Q: What does PBE give for a sheet of In2AlGaSe2Te2 (remark: doubtful: the cell and its end members may not have kept one structure)?
A: The ΔE_mix vs. isostructural 2D InGaSeTe and 2D InAlSeTe is -3.974 meV atom⁻¹.

Q: What does PBEsol give for a freestanding sheet of In3Al2GaSe3Te3 (remark: doubtful: the cell and its end members may not have kept one structure)?
A: The ΔE_mix vs. isostructural 2D InGaSeTe and 2D InAlSeTe is -2.850 meV atom⁻¹.

Task: estimate the HSE06 result for a freestanding sheet of In3AlGa2Se3Te3 (remark: doubtful: it includes the strain energy of another functional's geometry).
Answer: ΔE_mix vs. isostructural 2D InGaSeTe and 2D InAlSeTe -2.852 meV atom⁻¹